DFT results

Formula, Space group, System, Theory, Remark, Smallest-magnitude principal component of A(²⁷Al) [MHz], Principal ²⁷Al hyperfine coupling of second-largest magnitude [MHz], Largest-magnitude principal component of A(²⁷Al) [MHz]
wurtzite AlN, P63mc, "Hf on Al's site next to Ti on Al's site, charge 0, spin 1, about C1 symmetry, nucleus: Al with 4 N at 1.87 to 1.90 Å, 5.32 Å from the atom with the most spin", HSE06, the isotropic part lacks core polarization, 8.04, 8.15, 9.80